Compound & System & Functional & Remark & Quadrupole coupling C_Q of ¹¹⁵In [MHz] & Field-gradient asymmetry η \\
\hline
InGaZnO4 quenched into the amorphous state at 270 K ps⁻¹ & In atom (bonded to 6 O; 3.95 Å from the defect) at interstitial H (charge -1; as a hydroxyl; nearest metals Ga at 2.5 Å, Ga at 2.6 Å, Zn at 2.6 Å, In at 2.7 Å and Ga at 2.8 Å) & DFT-r2SCAN & such values missed their lab check, which had only other elements; a learned potential made the glass; it may ionize in a larger cell; metals trap two of the electrons, and in HSE06 such forms are almost never as stable as charge +1; includes a lasting rearrangement of the glass & 184 & 0.20 \\